Calculated properties

With rVV10, we obtain for SnMoS4 in Cm (+1.5% biaxial strain in the (100) plane) a longest Mo bond length in the first coordination shell of 2.523 Å and an ε$_{zz}$ (z normal to the (100) plane) of -0.887 %. Calculations on β-HfMo$_2$O$_8$ in C2/c (ε_[100] = -1.5%, uniaxial) with HSE yield a longest Mo bond length in the first coordination shell of 2.012 Å and a mean lateral strain ε$_{lat}$ of 0.831 %.